compound  system  method  remark  integrated spin density in charge state +1 [Bohr magnetons]  nearest-neighbour distance of the O atom (O–O), q = +1 [angstrom]  IAO charge of the O atom, charge state +1 [e]  largest Hirshfeld atomic magnetic moment, on O, in charge state +1 [Bohr magnetons]
O_i near the a-HfO2/a-In3GaZn2O8 interface  located 1.0 Å from interface 1 within a-HfO2, at q = +2 bonded to 2 Hf + 1 O + 1 Zn, at q = -2 bonded to 1 Hf + 1 In + 1 Zn  DFT-HSE06  one site in one model  1  1.300  -0.27  0.54